First-principles data

According to harmonic transition-state theory on rev-vdW-DF2, the surface reaction Si2H6(ads) → 2 SiH3(ads) on Mo(110) with 2.3 preadsorbed Cp ligands per nm² (slab cell with a surface area of 1.75 nm²) (remark: this method missed its lab check on clean surfaces' barriers; the path may rise further; any barrier to entering the layer is left out; only an estimate, as no saddle converged) has a log10 of the reactive sticking probability at 300 °C, assuming no blocking by the layer of -0.2.
At the harmonic transition-state theory on optB88-vdW//rev-vdW-DF2 level, the reaction CH3OH* → CH2OH* + H* on Ru(0001) precovered with 5.9 O per nm² (1.02 nm² cell) (remark: the same calculation in rev-vdW-DF2 missed its lab check on clean surfaces' barriers; the barrier may be too high, as the path starts above the reactants' lowest state; any barrier to entering the layer is left out) shows a log10 of the reactive sticking probability at 300 °C, assuming no blocking by the layer of -4.4.
At the harmonic transition-state theory on optB88-vdW//rev-vdW-DF2 level, the breakup of surface-bound (CH3)2NNH2 into adsorbed N(CH3)2 and NH2 fragments on the (111) face of rhodium already carrying 9.9 CO per square nanometer (slab cell with a surface area of 1.01 nm²) (remark: the same calculation in rev-vdW-DF2 missed its lab check on clean surfaces' barriers; the surface itself rearranges; the layer rearranges into a higher form than its reference, and a lower one may exist; any barrier to entering the layer is left out; the saddle is mainly another motion than the bond's breaking; may be too fast, as any rise to the separated fragments isn't counted) shows a log10 of the reactive sticking probability at 300 °C, assuming no blocking by the layer of -4.4.
According to harmonic transition-state theory on r2SCAN+rVV10//rev-vdW-DF2, the reaction Ir(MeCp)(chd)* → Ir(cyclo[C(CH2)CHCHCHCH])(chd)* + H* on Ir(100) (chd: 1,3-cyclohexadiene) (remark: the same calculation in rev-vdW-DF2 missed its lab check on barriers) has a log10 γ at 300 °C, γ = reaction probability per gas-surface collision of 0.0.